Calculated properties

transition-state theory on HSE06//r2SCAN+rVV10 with r2SCAN+rVV10's prefactor gives a Zn monomer on bare InAs(110) (remark: the same calculation in r2SCAN+rVV10 missed its lab check on barriers) a hopping rate per path in the second easiest direction at 25 °C of 4800 s⁻¹, a hopping rate per path in the second easiest direction at 100 °C of 410000 s⁻¹, a hopping rate per path in the second easiest direction at 250 °C of 6.7e+07 s⁻¹ and a hopping rate per path in the second easiest direction at 400 °C of 1.1e+09 s⁻¹.
transition-state theory on PBEsol predicts that a Fe monomer on Rh(110) (remark: the same calculation in r2SCAN+rVV10 missed its lab check on barriers) has a hopping rate per path in the second easiest direction at 25 °C of 8.3e-14 s⁻¹, a hopping rate per path in the second easiest direction at 100 °C of 1.1e-08 s⁻¹, a hopping rate per path in the second easiest direction at 250 °C of 0.0078 s⁻¹ and a hopping rate per path in the second easiest direction at 400 °C of 14 s⁻¹.